Simulation summary

When n-type conduction in monoclinic CaAl₂SiO₆ (Cc, no. 9) is calculated with r2SCAN + spin-orbit coupling, the thermopower S with 1e+18 carriers/cm³ at 900 K is -534 μV K⁻¹, the thermopower S with 1e+19 carriers/cm³ at 900 K is -337 μV K⁻¹ and the thermopower S with 1e+20 carriers/cm³ at 900 K is -156 μV K⁻¹.